Si3H8* → SiH3SiH2SiH2* + H* on Si-terminated C54-TiSi2(111) with preadsorbed CH3 at 10.3 nm⁻² (simulation cell of 1.36 nm² in the surface plane) was studied in harmonic transition-state theory on optB88-vdW//rev-vdW-DF2 (remark: the same calculation in rev-vdW-DF2 missed its lab check on clean surfaces' barriers; the layer has a lower arrangement that the search missed; the surface itself rearranges; the layer rearranges into a lower form than its reference; may include a further rebuilding of the surface; the barrier may be too low, as DFT didn't follow the whole path), where its log10 of the reactive sticking coefficient at 300 °C, neglecting site blocking by the layer equals -15.3.